DFT results

HSE predicts that Y2ZnIn (P4/mmm) has a stiffness matrix element C13 of 48.41 GPa, a stiffness matrix element C33 of 93.01 GPa, a stiffness matrix element C44 of 58.90 GPa, a νH of 0.239, a polycrystalline longitudinal elastic wave velocity vl of 4.370 km s⁻¹ and an isotropic aggregate VS of 2.561 km s⁻¹.

r²SCAN gives Pd2Ag3 (C2/m) a calculated electronic band gap of 0.00 eV.